Calculated properties

crystal & case & functional & remark & result \\
\hline
amorphous SiO2 & Cr on Si's site, mean over sites & HSE06 & this method missed its lab check; a learned potential made the glass; HSE06 spreads holes too much in silica & vertical defect level above E$_{v}$, charge state 0 to -1 5.97 eV; vertical defect level below E$_{c}$, charge state 0 to -1 1.52 eV; vertical defect level above E$_{v}$, charge state -1 to 0 2.77 eV; vertical defect level below E$_{c}$, charge state -1 to 0 4.72 eV; vertical defect level above E$_{v}$, charge state -2 to -1 5.41 eV; vertical defect level below E$_{c}$, charge state -2 to -1 2.09 eV \\
a-O$_{0.6667}$Hf$_{0.1667}$Si$_{0.1667}$ & Ti$_\text{Hf}$ defect, arithmetic mean over sites & HSE06 & this method missed its lab check; a learned potential made the glass & vertical defect level above E$_{v}$, charge state +1 to 0 2.57 eV; vertical defect level below E$_{c}$, charge state +1 to 0 3.39 eV; vertical defect level above E$_{v}$, charge state 0 to -1 5.16 eV; vertical defect level below E$_{c}$, charge state 0 to -1 0.77 eV; vertical defect level above E$_{v}$, charge state -1 to 0 2.43 eV; vertical defect level below E$_{c}$, charge state -1 to 0 3.51 eV \\
a-Si$_{0.4}$N$_{0.4}$O$_{0.2}$ & Si$_\text{O}$ defect, arithmetic mean over sites & HSE06 & this method missed its lab check in oxides; a learned potential made the glass; often inside a band & vertical defect level above E$_{v}$, charge state 0 to -1 4.84 eV; vertical defect level below E$_{c}$, charge state 0 to -1 -0.15 eV \\
a-O$_{0.6364}$La$_{0.1818}$Si$_{0.1818}$ & vanadium dopant on a lanthanum site, arithmetic mean over sites & HSE06 & this method missed its lab check; a learned potential made the glass & vertical defect level above E$_{v}$, charge state +2 to +1 2.97 eV; vertical defect level below E$_{c}$, charge state +2 to +1 2.86 eV; vertical defect level above E$_{v}$, charge state +1 to +2 0.15 eV; vertical defect level below E$_{c}$, charge state +1 to +2 5.75 eV; vertical defect level above E$_{v}$, charge state +1 to 0 4.27 eV; vertical defect level below E$_{c}$, charge state +1 to 0 1.56 eV \\
a-N-Si (42.9 at.% Si, balance N) & S$_\text{Si}$ defect, arithmetic mean over sites & HSE06 & this method missed its lab check in oxides; a learned potential made the glass; only 3 of 6 sites gave a value & vertical defect level above E$_{v}$, charge state +2 to +1 3.26 eV; vertical defect level below E$_{c}$, charge state +2 to +1 0.90 eV \\
a-O$_{0.625}$Al$_{0.25}$Si$_{0.125}$ & Nb$_\text{Al}$ defect, arithmetic mean over sites & HSE06 & this method missed its lab check; a learned potential made the glass; HSE06 spreads holes too much in silica & vertical defect level above E$_{v}$, charge state 0 to +1 2.30 eV; vertical defect level below E$_{c}$, charge state 0 to +1 3.44 eV; vertical defect level above E$_{v}$, charge state -1 to 0 3.05 eV; vertical defect level below E$_{c}$, charge state -1 to 0 2.68 eV \\
a-O$_{0.6}$Al$_{0.4}$ & Pb$_\text{Al}$ defect, arithmetic mean over sites & HSE06 & this method missed its lab check; a learned potential made the glass & vertical defect level above E$_{v}$, charge state -1 to 0 0.64 eV; vertical defect level below E$_{c}$, charge state -1 to 0 4.83 eV \\
a-O$_{0.75}$W$_{0.25}$ & P$_\text{W}$ defect, arithmetic mean over sites & HSE06 & this method missed its lab check; a learned potential made the glass & vertical defect level above E$_{v}$, charge state 0 to -1 3.09 eV; vertical defect level below E$_{c}$, charge state 0 to -1 0.66 eV \\
a-O$_{0.6}$Y$_{0.4}$ & C$_\text{O}$ defect, arithmetic mean over sites & HSE06 & this method missed its lab check; a learned potential made the glass & vertical defect level above E$_{v}$, charge state -2 to -1 2.68 eV; vertical defect level below E$_{c}$, charge state -2 to -1 2.52 eV \\
a-O$_{0.4545}$Hf$_{0.1818}$Si$_{0.1818}$N$_{0.1818}$ & Ga$_\text{Si}$ defect, arithmetic mean over sites & HSE06 & this method missed its lab check in oxides; a learned potential made the glass; only 3 of 6 sites gave a value & vertical defect level above E$_{v}$, charge state 0 to -1 1.96 eV; vertical defect level below E$_{c}$, charge state 0 to -1 2.40 eV; vertical defect level above E$_{v}$, charge state -3 to -2 1.38 eV; vertical defect level below E$_{c}$, charge state -3 to -2 3.13 eV \\
amorphous ZrSiO4 & Fe on Si's site, mean over sites & HSE06 & this method missed its lab check; a learned potential made the glass & vertical defect level above E$_{v}$, charge state 0 to -1 3.05 eV; vertical defect level below E$_{c}$, charge state 0 to -1 2.52 eV; vertical defect level above E$_{v}$, charge state -1 to 0 0.36 eV; vertical defect level below E$_{c}$, charge state -1 to 0 5.17 eV; vertical defect level above E$_{v}$, charge state -1 to -2 5.15 eV; vertical defect level below E$_{c}$, charge state -1 to -2 0.40 eV \\
a-O$_{0.5714}$Al$_{0.2857}$Mg$_{0.1429}$ & B$_\text{Al}$ defect, arithmetic mean over sites & HSE06 & this method missed its lab check; a learned potential made the glass; only 3 of 6 sites gave a value & vertical defect level above E$_{v}$, charge state -1 to 0 3.32 eV; vertical defect level below E$_{c}$, charge state -1 to 0 1.86 eV \\
a-O$_{0.6667}$Zr$_{0.3333}$ & Rh$_\text{Zr}$ defect, arithmetic mean over sites & HSE06 & this method missed its lab check; a learned potential made the glass & vertical defect level above E$_{v}$, charge state -3 to -2 2.71 eV; vertical defect level below E$_{c}$, charge state -3 to -2 2.50 eV \\
a-Al$_{0.4286}$O$_{0.4286}$N$_{0.1429}$ & C$_\text{Al}$ defect, arithmetic mean over sites & HSE06 & this method missed its lab check in oxides; a learned potential made the glass & vertical defect level above E$_{v}$, charge state 0 to +1 1.07 eV; vertical defect level below E$_{c}$, charge state 0 to +1 3.62 eV; vertical defect level above E$_{v}$, charge state 0 to -1 4.50 eV; vertical defect level below E$_{c}$, charge state 0 to -1 0.03 eV \\
a-O$_{0.625}$Al$_{0.25}$Hf$_{0.125}$ & Ag$_\text{i}$ defect, arithmetic mean over sites & HSE06 & this method missed its lab check; a learned potential made the glass & vertical defect level above E$_{v}$, charge state 0 to -1 5.60 eV; vertical defect level below E$_{c}$, charge state 0 to -1 0.13 eV; vertical defect level above E$_{v}$, charge state -1 to 0 2.55 eV; vertical defect level below E$_{c}$, charge state -1 to 0 3.18 eV \\
a-O$_{0.6667}$Ti$_{0.3333}$ & Ru$_\text{Ti}$ defect, arithmetic mean over sites & HSE06 & this method missed its lab check; a learned potential made the glass & vertical defect level above E$_{v}$, charge state 0 to +1 1.22 eV; vertical defect level below E$_{c}$, charge state 0 to +1 3.02 eV; vertical defect level above E$_{v}$, charge state 0 to -1 3.52 eV; vertical defect level below E$_{c}$, charge state 0 to -1 0.72 eV; vertical defect level above E$_{v}$, charge state -1 to 0 1.92 eV; vertical defect level below E$_{c}$, charge state -1 to 0 2.33 eV \\
a-O$_{0.7143}$Nb$_{0.2857}$ & Bi$_\text{Nb}$ defect, arithmetic mean over sites & HSE06 & this method missed its lab check; a learned potential made the glass & vertical defect level above E$_{v}$, charge state +1 to 0 3.45 eV; vertical defect level below E$_{c}$, charge state +1 to 0 0.87 eV; vertical defect level above E$_{v}$, charge state -1 to 0 0.39 eV; vertical defect level below E$_{c}$, charge state -1 to 0 3.90 eV; vertical defect level above E$_{v}$, charge state -1 to -2 2.94 eV; vertical defect level below E$_{c}$, charge state -1 to -2 1.37 eV \\
amorphous ZnSnO3 & Zr on Sn's site, mean over sites & HSE06 & this method missed its lab check; a learned potential made the glass & vertical defect level above E$_{v}$, charge state +1 to 0 2.04 eV; vertical defect level below E$_{c}$, charge state +1 to 0 0.46 eV \\
a-O$_{0.6364}$La$_{0.1818}$Hf$_{0.1818}$ & Ta$_\text{Hf}$ defect, arithmetic mean over sites & HSE06 & this method missed its lab check; a learned potential made the glass; only 2 of 6 sites gave a value & vertical defect level above E$_{v}$, charge state 0 to -1 5.41 eV; vertical defect level below E$_{c}$, charge state 0 to -1 0.02 eV \\
a-O$_{0.6}$Ga$_{0.4}$ & Ag$_\text{i}$ defect, arithmetic mean over sites & HSE06 & this method missed its lab check; a learned potential made the glass; only 2 of 6 sites gave a value & vertical defect level above E$_{v}$, charge state +2 to +3 -0.54 eV; vertical defect level below E$_{c}$, charge state +2 to +3 4.27 eV \\
amorphous Zr2Al2O7 & V on Zr's site, mean over sites & HSE06 & this method missed its lab check; a learned potential made the glass & vertical defect level above E$_{v}$, charge state +1 to 0 3.23 eV; vertical defect level below E$_{c}$, charge state +1 to 0 2.04 eV; vertical defect level above E$_{v}$, charge state 0 to +1 0.65 eV; vertical defect level below E$_{c}$, charge state 0 to +1 4.62 eV; vertical defect level above E$_{v}$, charge state 0 to -1 4.37 eV; vertical defect level below E$_{c}$, charge state 0 to -1 0.90 eV \\
amorphous In2O3 & Pt on In's site, mean over sites & HSE06 & this method missed its lab check; a learned potential made the glass & vertical defect level above E$_{v}$, charge state 0 to +1 0.70 eV; vertical defect level below E$_{c}$, charge state 0 to +1 1.42 eV; vertical defect level above E$_{v}$, charge state -1 to 0 0.92 eV; vertical defect level below E$_{c}$, charge state -1 to 0 1.20 eV \\
a-O$_{0.4545}$Si$_{0.3636}$N$_{0.1818}$ & V$_\text{O}$ defect, arithmetic mean over sites & HSE06 & this method missed its lab check in oxides; a learned potential made the glass; HSE06 spreads holes too much in silica & vertical defect level above E$_{v}$, charge state -2 to -1 1.74 eV; vertical defect level below E$_{c}$, charge state -2 to -1 3.74 eV \\
a-O$_{0.6}$Sr$_{0.2}$Ti$_{0.2}$ & C$_\text{O}$ defect, arithmetic mean over sites & HSE06 & this method missed its lab check; a learned potential made the glass & vertical defect level above E$_{v}$, charge state +2 to +1 4.10 eV; vertical defect level below E$_{c}$, charge state +2 to +1 0.71 eV; vertical defect level above E$_{v}$, charge state +1 to +2 1.54 eV; vertical defect level below E$_{c}$, charge state +1 to +2 3.27 eV; vertical defect level above E$_{v}$, charge state +1 to 0 4.45 eV; vertical defect level below E$_{c}$, charge state +1 to 0 0.39 eV \\